First-principles data

Q: What does HSE06 on r²SCAN geometries give for an In atom (bonded to 5 O; 2.52 Å from the defect) at an O vacancy holding one H (charge +1; as H on metal; the missing O was bonded to 3 In and 1 Zn; nearest metals Zn at 2.1 Å, In at 2.1 Å, In at 2.6 Å, In at 2.8 Å and Ga at 3.0 Å) in InGaZnO<sub>4</sub> in the amorphous state (remark: such values missed their lab check, which had only other elements; a learned potential made the glass; the structure isn't a minimum in HSE06)?
A: The quadrupole coupling C_Q of ¹¹⁵In is -335 MHz.

Task: estimate the RPBE on r²SCAN geometries result for Si on N's site in Ti2N (space group P42/mnm) (remark: not checked against measurements).
Answer: solution energy (against bulk Si and N2) 4.65 eV

Task: estimate the PBEsol on r²SCAN geometries result for tin diffusing by the vacancy mechanism in pentatitanium trisilicide (space group P6<sub>3</sub>/mcm, no. 193) (occupying the Ti lattice site, associated with a missing Ti atom) (remark: not checked against measurements; an upper bound; activation energies built on it missed their lab check).
Answer: migration barrier (along [001]) 2.59 eV, upper bound on the migration barrier (in all three dimensions) 3.56 eV and top of the highest hop in which the guest moves (above the lowest guest-vacancy pair) 0.91 eV

Task: estimate the DFT-r2SCAN result for a free-standing (110) slab, 2.27 nm thick, of tungsten disilicide (space group I4/mmm, no. 139) (10 ML thick).
Answer: relaxed interlayer spacing (layers 1 and 2 from the top) 2.248 Å, relaxed interlayer spacing (layers 2 and 3 from the top) 2.276 Å and relaxed interlayer spacing (layers 3 and 4 from the top) 2.271 Å

Q: What does r²SCAN with semicore states give for an O atom (bonded to 2 In and 1 Ga at 1.82 to 2.13 Å) in a-InGaZnO (In:Ga:Zn = 4:2:3) (defect-free, melt-quenched sample 6) (remark: such values missed their lab check; a learned potential made the glass)?
A: The quadrupole coupling C_Q of ¹⁷O is 4.61 MHz.

Q: What does CCSD(T)//PBE0-D3(BJ) give for the gas-phase reaction Y(OiPr)3 + NH3 → Y(NH2)(OiPr)2 + iPrOH (remark: not checked against measurements)?
A: The reaction enthalpy at 298 K is 82.2 kJ/mol.

Task: estimate the transition-state theory on HSE06-D3(BJ)//r²SCAN+rVV10 result for the reaction [C5H7O2]* + Ru(chd)(CO)3 → [C5H7O2]Ru(chd)(CO)2* + CO (Ru(chd)(CO)3 = tricarbonyl(1,3-cyclohexadiene)ruthenium) at a full inhibitor layer of acetylacetone (enol) (bound by Hacac + NH2* → C5H7O2* + NH3; 3.4 per nm²), less one molecule per cell, on a-Si<sub>3</sub>N<sub>4</sub> surface bearing 4.3 NH<sub>2</sub> groups and 4.3 NH groups per nm² (1.16 nm² periodic slab, gas held at 10 Pa) (remark: not checked against measurements; a lower path may exist; from a constrained structure, not a true saddle; its edge-sharing tetrahedra may be unusually reactive; one patch of a glass that a learned potential made; the slab has a lower form; with estimated vibrations).
Answer: Arrhenius activation energy of the reaction from the adsorbed state (250 °C) 1.98 eV, log10 of the rate constant of the reaction from the adsorbed state in s⁻¹ (250 °C) -5.6, log10 of the reverse rate constant in s⁻¹ (250 °C) 8.2 and log10 of the reaction probability per collision (250 °C) -17.4

Q: What does rev-vdW-DF2 give for atomic Mo adsorbed on Mo(110) precovered with 4.5 CN per nm² (1.12 nm² cell)?
A: The net Bader charge on the adsorbate is 0.63 e, the work function change on adsorption is -0.36 eV and the highest harmonic wavenumber of the adsorbate is 257 cm-1.

Task: estimate the PBEsol at r²SCAN's lattice result for C on N's site next to O on N's site in Si2N2O (space group Cmc21) (charge +1, C1 symmetry).
Answer: mean distance from C to 3 Si neighbours (for the defect's C) 1.804 Å and mean distance from O to 3 Si neighbours (for the defect's O) 1.784 Å

Q: What does DFT-HSE06 give for the carbon interstitial (C_i) in the vicinity of the SiO<sub>2</sub>–4H-SiC(11-20) interface (in a-SiO<sub>2</sub>, 4.7 Å from interface 1, bonded to 2 O + 1 Si for q = +2 and 1 O + 2 Si for q = -2) (remark: one site in one model)?
A: The net spin moment (charge state 0) is 0.00 μB, the length of the C atom's shortest bond, to O (charge state 0) is 1.22 Å and the intrinsic atomic orbital (IAO) charge of the C atom (charge state 0) is -0.22 e.

Task: estimate the DFT-PBEsol result for the rock-salt phase of AlN containing 18.8 at.% Ca (cation basis) with a compensating N-site vacancy fraction of 6.25% (stress-free, Al<sub>39</sub>Ca<sub>9</sub>N<sub>45</sub> SQS supercell, one configuration) (remark: the same calculation in r2SCAN+rVV10 missed its lab check).
Answer: energy relative to the wurtzite phase 192.9 meV per formula unit

Task: estimate the rev-vdW-DF2//r²SCAN+rVV10 result for the reaction N (adatom) + Sb (top layer) → N (top layer) + Sb (adatom) (an adatom's exchange into the top layer) on clean (110) surface of GaSb (cell cross-section 1.58 nm² parallel to the surface) (remark: not checked against measurements; other bonds change too).
Answer: reaction energy 0.11 eV

Task: estimate the LAK on r²SCAN geometries result for a Ga atom (neighbours O at 1.87, 1.88 and 1.92 Å; H at 1.59 Å; nearest metal Zn at 2.85 Å; 1.59 Å from the defect) at an O vacancy holding two H (charge +2; as one H on metal and a hydroxyl; the missing O was bonded to 1 Ga and 3 Zn; nearest metals Ga at 1.7 Å, Zn at 2.1 Å, Zn at 2.2 Å, Zn at 2.7 Å and Ga at 3.0 Å) in a-InGaZnO (In:Ga:Zn = 1:3:2) (remark: such values missed their lab check; a learned potential made the glass; includes a lasting rearrangement of the glass).
Answer: quadrupole coupling C_Q of ⁷¹Ga -10.4 MHz and field-gradient asymmetry η 0.61

Q: What does PBEsol on r²SCAN+rVV10 geometries give for rutile TiO2 with 1 Ca for Ti and 2 interstitial H in 8 formula units (lowest arrangement found, stress-free, space group Cm, the ideal rutile cell's axes a ≤ b) (remark: not checked against measurements)?
A: The mean Born effective charge of O along a is -2.67 e, the mean Born effective charge of O along b is -2.86 e, the mean Born effective charge of O along c is -3.00 e, the mean Born effective charge of H along a is 0.82 e, the mean Born effective charge of H along b is 0.52 e and the mean Born effective charge of H along c is 0.33 e.

Q: What does r²SCAN ΔSCF on r²SCAN+rVV10 geometries give for a Hf atom (in Cl3Hf; bonded to 3 Cl, and to O and Ru of the surface) of the adsorbed product of the step HfCl4 → HfCl3* + Cl* on (2×2)-O/Ru(0001) (0.25 ML, hcp hollow) (adsorption density 0.99 nm⁻²) (remark: not checked against measurements; the product may have lower forms; less sure for a transition metal in a compound)?
A: The core-level Hf 4f7/2 binding-energy shift (relative to Hf bonded to 4 Cl in gaseous HfCl4, after adding the adsorbate-free surface's work function) is -3.44 eV, the initial-state part of the Hf 4f7/2 shift (relative to Hf bonded to 4 Cl in gaseous HfCl4, after adding the adsorbate-free surface's work function) is -0.69 eV and the final-state (screening) part of the Hf 4f7/2 shift (relative to Hf bonded to 4 Cl in gaseous HfCl4, after adding the adsorbate-free surface's work function) is -2.75 eV.

Q: What does r²SCAN+rVV10 give for the reaction O-H* + SiH4 → O-SiH3* + H2 on SiOCH model surface of methylated a-SiO<sub>2</sub> (2.8 Si-CH<sub>3</sub>/nm², 1.4 OH/nm²) (cell footprint 1.45 nm²) (remark: one patch of a glass that a learned potential made; the slab may have a lower form)?
A: The Bader charge of the reacting O atom at the transition state is -1.55 e and the Bader charge of the reacting Si atom at the transition state is 2.87 e.

Q: What does r²SCAN-D4//ωB97X-D3(BJ) give for W(CO)<sub>5</sub>(NH<sub>3</sub>) → W(CO)<sub>4</sub>(NH<sub>3</sub>) + CO (gas phase) (remark: not checked against measurements)?
A: The bond dissociation energy at 0 K is 1.97 eV.

Task: estimate the CCSD(T)//ωB97X-D3(BJ) result for the gas-phase reaction MoO2Br2 + Si(OSiH3)3 → MoO2Br + SiBr(OSiH3)3 (second reactant: a molecular model of an E′ centre, which is a threefold Si with an unpaired electron; surface modeled: silica) (remark: not checked against measurements; the pair has a much lower bound form, so the molecule may stay on the site instead).
Answer: reaction enthalpy at 298 K -77.9 kJ/mol

Q: What does detailed balance with unit sticking on rev-vdW-DF2 give for Al(C2H5)2Cp adsorbed on Al/Co-terminated CoAl(110) (remark: this method missed its lab check on binding energies)?
A: The log10 of the desorption rate constant in s⁻¹ (200 °C) is -11.8, the log10 of the desorption rate constant in s⁻¹ (300 °C) is -6.1 and the log10 of the desorption rate constant in s⁻¹ (400 °C) is -2.1.

Q: What does r²SCAN+rVV10 give for the reaction Al(NMe2)* + F* + Ga(NMe2)3(g) → Al(NMe2)2* + GaF(NMe2)2(g) at a top Al atom (originally bonded to 5 F) on amorphous AlF3 (1.39 nm² cell) (remark: not checked against measurements; one site of one small amorphous model)?
A: The reaction energy of the ligand's uptake is -0.02 eV.

Task: estimate the r²SCAN-D4//ωB97X-D3(BJ) result for the gas-phase dissociative ionization e⁻ + SnCp(OH) → Sn(OH) + Cp⁺ + 2 e⁻ (remark: not checked against measurements).
Answer: thermochemical threshold energy at 0 K 10.80 eV

Q: What does DFT-HSE06 give for La_W defect in a free-standing 2H-WSe<sub>2</sub> monolayer (remark: not checked against measurements)?
A: The formation energy when neutral (from double-hcp La and bcc W) is 1.28 eV.

Q: What does RPBE//rev-vdW-DF2 give for POF<sub>3</sub>(ads) on Co(0001) (remark: the same calculation in rev-vdW-DF2 missed its lab check; some starts fell apart, so it may be short-lived)?
A: The adsorption energy (negative if bound) is 0.21 eV and the formation energy (against H2O(g), PH3(g), HF(g) and H2(g)) is -1.01 eV.

Q: What does HSE06 on r²SCAN+rVV10 geometries give for Mg/Ti co-doped rocksalt GaN with 12.5% Mg and 12.5% Ti on the cation sites (stress-free, Ga<sub>36</sub>Mg<sub>6</sub>Ti<sub>6</sub>N<sub>48</sub> SQS supercell, one configuration) (remark: the same calculation in r2SCAN+rVV10 missed its lab check)?
A: The energy relative to the wurtzite phase is 592.7 meV per formula unit.